| Formula | Method | Remark | Minimum Mo distance at the step's foot [Å] | Bader partial charge at the base of the step [e] | Unsigned Hirshfeld atomic spin moment at the foot of the step [μ_B] |
|---|---|---|---|---|---|
| a single Ni adatom at a close-packed step of Mo(110) | r2SCAN+rVV10 | the slab's magnetism may be an artefact | 2.35 | -0.47 | 0.01 |